Computed values

| crystal | symmetry | method | theoretical electronic band gap [eV] | measured |
|---|---|---|---|---|
| CaLaMgSbO6 | P21 | DFT-r2SCAN | 4.5 | - |
| half-Heusler PtSnTi | - | DD-RSH-CAM with spin-orbit coupling | 1.1 | - |
| O$_2$Sn$_3$Yb$_9$ | No. 164 | DFT-HSE06 | 0.0 | - |
| Au$_2$La$_4$O$_9$ | No. 60 | DD-r2SCANH with spin-orbit coupling | 4.3 | - |
| BaGaPtSn$_2$ | No. 107 | DFT-r2SCAN | 0.0 | - |
| Ca2LaN | P4/nmm | DFT-r2SCAN | 0.0 | - |
| CN$_3$Zr$_6$ | No. 146 | vdW-DF-cx | 0.0 | - |
| Ba$_3$NaO$_{21}$Ta$_3$Ti$_5$ | No. 36 | DFT-HSE06 | 3.9 | - |
| Au$_2$O$_3$Si | No. 19 | DFT-HSE06 | 2.6 | - |
| Br$_2$S$_2$V | No. 2 | r2SCAN+rVV10 | 1.4 | - |
| B27-BTi | - | DFT-r2SCAN | 0.0 | band gap = 0 eV (a metal, no gap) |
| SSe$_2$Tl$_2$ | No. 36 | DFT-HSE06 | 0.8 | - |